Calculated properties

Formula	Case	Theory	Remark	Solution energy at the saddle point of the lowest-barrier hop, relative to bulk In [eV]
interstitial In in amorphous Ru72B28	largest interstitial voids as initial sites, relaxed, arithmetic mean over sites	DFT (r2SCAN)	not checked against measurements; a learned potential made the glass; other atoms move most in some hops	3.60